Computed values

We ran DD-r²SCAN on Sc_Hf–Hᵢ in monoclinic hafnia (lowest-energy configuration for each charge state) (remark: not checked against measurements) and found that its relaxation volume (charge +1, Fermi level at the valence band top) is 0.5 Å³ and its relaxation volume (charge +1, Fermi level at the conduction band bottom) is 1.7 Å³. When Mg on Hf's site next to Ta on Hf's site in HfZrO4 [Pc] (an ordered alloy, in its lowest form at each charge) is calculated with DD-r²SCAN (remark: not checked against measurements), the relaxation volume (charge -2, Fermi level at the valence band top) is 1.2 Å³ and the relaxation volume (charge -2, Fermi level at the conduction band bottom) is -3.1 Å³.